Calculated properties

The (10-10) surface of wurtzite CdS (space group P63mc) (10.9 Å film) was studied in revPBE, where its E_vac − E_CBM equals 4.4 eV. As measured, CdS (P63mc) has an electron affinity of 4.5 eV (n-type).
Within PBE, Sc-site Ti in thortveitite (scandium disilicate) (on 1 of 6 sublattice sites) is found to have a largest local magnetic moment (spin contribution) of 0.845 μ_B.